Computed values

Calculations on I-site Se (next to 4 Hf) in Hf₂P₃I₃ (Pm, no. 6) (16.7% Se substitution) with PBE+D3(BJ) yield a cell length a of 5.587 Å, a unit-cell parameter b of 3.804 Å, an avg. dopant–NN distance (4 neighbors) of 2.923 Å and a ΔV_atom/V_atom of -3.551 %.
With AM05, we obtain for Al substituting for Zn in BeZnO2 (I-42d) (1 in 8) a theoretical largest energy gap near the Fermi level of 2.865 eV and a theoretical energy gap between occupied and unoccupied states of 0.000 eV.
Calculations on an isolated sheet of NbBiCl (niobium bismuth chloride) (P3m1, no. 156) (3-layer) with rev-vdW-DF2 yield an electronic density of states near the Fermi level (within about 0.2 eV) of 0.588 states/eV per atom.
With DFT (LDA), we obtain for the (010) face of NiSi (nickel silicide) (Pmmn, no. 59) (6.5 Å thin film) (remark: doubtful: it includes the strain energy of another functional's geometry) a γ_surf of 2.09 J/m2.